HSE06 on r²SCAN geometries run on ZnS (space group F-43m), interstitial Li at the intrinsic stacking fault on (111), charge +1 (remark: not checked against measurements) finished: minimum segregation energy over sites in the planar fault, for the side of the polar fault on which the defect has the lower energy, negative if bound to the fault = 0.062 eV, dopant segregation energy at the most favorable site near the fault, taken from the side of the polar fault with the lower dopant energy, negative values meaning segregation is favored = 0.017 eV
PBEsol on r²SCAN geometries run on Mo2C (space group Pbcn), Sn on Mo's site (remark: not checked against measurements) finished: Sn impurity formation energy, referenced to bulk Sn and bulk Mo = 3.10 eV